We ran r2SCAN+rVV10 shifted to the HSE06 gap on C13H9BrF3N in P21/m and found that its refractive index for 589 nm light polarised parallel to the b-axis is 1.56, its RI at 589 nm (vibration direction 6° from a) is 1.99 and its refractive index approximately perpendicular to (001) at a wavelength of 589 nm is 2.10.
When Cs2CaYbSb2 in P-4m2 is calculated with r2SCAN+rVV10 shifted to the HSE06 gap, the real part of the refractive index at 589 nm with the electric field perpendicular to c is 2.63 and the RI at 589 nm (along c) is 2.61.
We ran r2SCAN shifted to the HSE06 gap on orthorhombic K1 Li1 O3 Zr1 in #63 and found that its refractive index na at 589 nm is 1.92, its refractive index for 589 nm light polarised parallel to the b-axis is 1.78 and its RI at 589 nm (along c) is 1.86.
When tetragonal Cl7 Cs2 K1 Sn2 in #139 is calculated with r2SCAN+rVV10 shifted to the HSE06 gap, the real part of the refractive index at 589 nm with the electric field perpendicular to c is 2.32 and the RI at 589 nm (along c) is 2.05.